- orthorhombic BaSnTi2O6 (Pmm2): DFT-PBEsol lowest optical phonon at the zone centre (negative if imaginary) 80.21 cm⁻¹, mean electronic relative permittivity 6.293, long-wavelength refractive index (mean over directions) 2.509
- hexagonal InC (P63/mmc): DFT-r2SCAN lowest optical phonon at the zone centre (negative if imaginary) 66.94 cm⁻¹
- rhombohedral MgMnO2 (R-3m): DFT-PBE (remark: not the ground state) lowest optical phonon at the zone centre (negative if imaginary) 146.7 cm⁻¹
- trigonal In6P5N (P31m): MACE-MPA-0 (machine-learned potential) lowest optical phonon at the zone centre (negative if imaginary) 58.90 cm⁻¹